DFT results

| Compound | Symmetry | Case | Theory | Remark | Result | measured |
|---|---|---|---|---|---|---|
| 3C-carborundum | No. 216 | neutral He interstitial defect (Heᵢ), 54-atom simulation cell | HSE06@PBE | - | calculated maximum gap around the Fermi energy 2.427 eV; calculated electronic gap between occupied and empty levels 2.427 eV | undoped SiC (3C, F-43m): band gap 2.39 eV |
| rubidium germanium trichloride (1 0 0) surface | No. 11 | 10.9 Å slab | PET-OMAD-S (machine-learned potential) | - | surface energy σ 0.11 J/m2 | - |
| NbTa | Cmmm | (100) surface, 6.5 Å film | PBEsol | - | density of states within about 0.2 eV of the Fermi energy 1.444 states/eV per atom | - |
| In₃GaTe₂Se₂ | No. 156 | I on the Te site (I_Te) (next to 3 Ga), 1 of 8 replaced | PBE+D3 | doubtful | net spin magnetisation per cell 0.356 Bohr magnetons; largest single-site spin moment (m_max) 0.022 Bohr magnetons | - |
| cobaltous carbonate | No. 167 | neutral Co vacancy (V_Co), 40-atom simulation cell | PBE | doubtful: the moment doesn't fit the electron count, so bands are partly filled on this k-mesh | net spin magnetisation per cell 3.478 Bohr magnetons; largest single-site spin moment (m_max) 2.684 Bohr magnetons | - |
| ordered Be₅Hf₀.₅Zr₀.₅ | No. 191 | - | PET-OMAD-S (machine-learned potential) | - | K0 113 GPa | - |
| ordered GeS₀.₂₅Se₀.₇₅ | No. 6 | - | r²SCAN+rVV10 | - | conduction-band effective mass 0.27 m₀ | - |
| GaAl₅P₅As | No. 8 | S on the P site (S_P) (site 1 of 5), x_S = 6.67% | PBE | - | lattice constant a 17.06 Å; unit-cell parameter b 3.912 Å; c-axis lattice parameter 7.835 Å; avg. dopant–NN distance (4 neighbors) 2.450 Å; volume change per atom -0.441 % | - |
| ordered Ta₀.₅Nb₀.₅N | No. 36 | Mo on the Ta site (Mo_Ta), 1 of 8 replaced | r2SCAN | - | energy of substitution 1.54 eV | - |
| yttrium lutetium scandium oxide (YLuSc₂O₆) | No. 146 | - | LAK | doubtful: it includes the strain energy of another functional's geometry | enthalpy of formation -3.85 eV per atom | - |
| lithium hexafluoroaurate | No. 148 | Ni on the Au site (Ni_Au), 1 of 4 replaced | HSE06 | - | calculated maximum gap around the Fermi energy 1.483 eV; calculated electronic gap between occupied and empty levels 1.309 eV; net spin magnetisation per cell 1 Bohr magnetons; largest single-site spin moment (m_max) 0.737 Bohr magnetons | - |
| ZrCo6Ge6 | P6/mmm | (10-11) surface, 3.8 Å film | SevenNet-l3i5 (machine-learned potential) | - | surface energy σ 1.22 J/m2 | - |